First-principles data

MACE-MPA-0 (machine-learned potential) gives CdIn5Ga2As6Sb2 in Cm, No. 8 (middle pair) a pair interaction energy E_int (negative values indicate attraction) of 0.027 eV.

PBEsol gives Ca6GaAu7 in P1, No. 1 (far pair) (remark: doubtful: the cells may differ in a second way, such as a distortion that only some of them made, so their differences needn't come from the stated change) a pair interaction energy E_int (negative values indicate attraction) of -0.214 eV.